When the neutral vacancy in fcc rhodium metal (supercell of 27 atoms) is calculated with DFT-PBEsol, the density of electronic states g(E) within roughly 0.4 eV on either side of the Fermi level is 1.428 states/eV per atom.
We ran LAK on Ta incorporated on the Y sublattice in YB2C2 (No. 127) (1/8 substitution) and found that its density of electronic states g(E) within roughly 0.4 eV on either side of the Fermi level is 0.147 states/eV per atom.
When a neutral Cu-on-Rh antisite defect in Rh2CuSe4 (No. 141) (supercell of 28 atoms) is calculated with DFT-r2SCAN, the density of electronic states g(E) within roughly 0.4 eV on either side of the Fermi level is 0.534 states/eV per atom.
We ran DFT-r2SCAN on the (100) surface of PtNiGe2 (Pmn21) (3.6 Å film) and found that its density of electronic states g(E) within roughly 0.4 eV on either side of the Fermi level is 0.483 states/eV per atom.
When NbVO4 (No. 14) is calculated with r2SCAN+D3(BJ), the density of electronic states g(E) within roughly 0.4 eV on either side of the Fermi level is 0.239 states/eV per atom, the spin polarization near EF is 87.54 % and the highest spin magnetic moment among all atomic sites is 1.415 μB.
When As substituting for P in CsMn2P2 (I4/mmm) (25% As) is calculated with DFT-PBEsol, the density of electronic states g(E) within roughly 0.4 eV on either side of the Fermi level is 0.657 states/eV per atom, the spin polarization near EF is -58.39 %, the net spin magnetic moment per cell is 7.119 μB and the highest spin magnetic moment among all atomic sites is 1.829 μB.
We ran DFT-PBEsol on MoSi2-type CuHf2 (No. 139) and found that its density of electronic states g(E) within roughly 0.4 eV on either side of the Fermi level is 0.602 states/eV per atom.
When Ta3Hf2C5 (I4/mmm) is calculated with PBEsol+SOC, the density of electronic states g(E) within roughly 0.4 eV on either side of the Fermi level is 0.285 states/eV per atom.
We ran DFT-PBE on Pt incorporated on the Fe sublattice in iron palladium (No. 166) (1/16 substitution) and found that its density of electronic states g(E) within roughly 0.4 eV on either side of the Fermi level is 0.966 states/eV per atom, its spin polarization near EF is -63.08 %, its net spin magnetic moment per cell is 48.69 μB and its highest spin magnetic moment among all atomic sites is 2.965 μB.
We ran DFT (LDA) on Ir incorporated on the Os sublattice in Os2ThB2 (No. 70) (25% Ir-doped) and found that its density of electronic states g(E) within roughly 0.4 eV on either side of the Fermi level is 0.437 states/eV per atom.
When NbSSe (Pm) is calculated with r2SCAN+D3(BJ) (remark: doubtful), the density of electronic states g(E) within roughly 0.4 eV on either side of the Fermi level is 0.587 states/eV per atom.
We ran DFT (LDA) on InGaNAs (R3m) and found that its density of electronic states g(E) within roughly 0.4 eV on either side of the Fermi level is 0.277 states/eV per atom.
When a neutral Ge vacancy (site 6 of 9) in Ge9Sn (R3m) (30-atom cell) is calculated with PW91, the density of electronic states g(E) within roughly 0.4 eV on either side of the Fermi level is 0.228 states/eV per atom.
When Ti3WN4 (No. 164) is calculated with DFT-r2SCAN, the density of electronic states g(E) within roughly 0.4 eV on either side of the Fermi level is 0.400 states/eV per atom.
When Be6P2BiAs (No. 42) is calculated with PBEsol+D3, the density of electronic states g(E) within roughly 0.4 eV on either side of the Fermi level is 0.056 states/eV per atom.
We ran DFT-PBEsol on In2RuLi (No. 225) and found that its density of electronic states g(E) within roughly 0.4 eV on either side of the Fermi level is 0.467 states/eV per atom.
When a neutral vacancy on the S sublattice (site 3 of 4) in Mo3NbS8 (No. 25) (supercell of 24 atoms) is calculated with GFN1-xTB (tight binding), the density of electronic states g(E) within roughly 0.4 eV on either side of the Fermi level is 0.241 states/eV per atom.
When Mg3Al2Cd2 (Cm) is calculated with DFT (LDA), the density of electronic states g(E) within roughly 0.4 eV on either side of the Fermi level is 0.381 states/eV per atom and the energy relative to the composition-weighted average of Mg3Al4 and Mg3Cd4 in their C2/m forms is 27.91 meV atom⁻¹.
When NbZrC2 (No. 166) is calculated with DFT-PBEsol, the density of electronic states g(E) within roughly 0.4 eV on either side of the Fermi level is 0.315 states/eV per atom.
When P substituting for Te (next to 3 W) in NbWTe4 (P-6m2) (1 in 16) is calculated with DFT-PBE (remark: doubtful: the average over energy may be far from the value at the Fermi level itself, and can even change the other way), the density of electronic states g(E) within roughly 0.4 eV on either side of the Fermi level is 0.528 states/eV per atom.
When Ga2NP (R3m) is calculated with MS2 (remark: doubtful), the density of electronic states g(E) within roughly 0.4 eV on either side of the Fermi level is 0.056 states/eV per atom.
We ran DFT-r2SCAN on N incorporated on the O sublattice in rutile-type ruthenium(IV) oxide (1/16 substitution) (remark: doubtful: the average over energy may be far from the value at the Fermi level itself, and can even change the other way) and found that its density of electronic states g(E) within roughly 0.4 eV on either side of the Fermi level is 0.573 states/eV per atom.
When a neutral vacancy on the Ti sublattice in OsTiP (No. 157) (supercell of 27 atoms) is calculated with DFT-PBE, the density of electronic states g(E) within roughly 0.4 eV on either side of the Fermi level is 0.454 states/eV per atom.
We ran PBEsol+D3 on O incorporated on the C sublattice in Si2CGe (No. 25) (1/8 substitution) and found that its density of electronic states g(E) within roughly 0.4 eV on either side of the Fermi level is 0.099 states/eV per atom.